formula, symmetry, case, functional, maximum p-type thermoelectric figure of merit at 300 K (calculated κL)
CuCd2GaTe4, I-4, temperature: 300, "derived from AMSET without the carriers' screening of phonons (r2SCAN's bands fitted to HSE06's, with spin-orbit coupling), and from the phonons' Boltzmann equation (r2SCAN+rVV10)", 0.064
chalcopyrite CdGeP2, -, -, "derived from AMSET without the carriers' screening of phonons (r2SCAN's bands fitted to HSE06's, with spin-orbit coupling), and from the phonons' Boltzmann equation (r2SCAN+rVV10)", 0.0262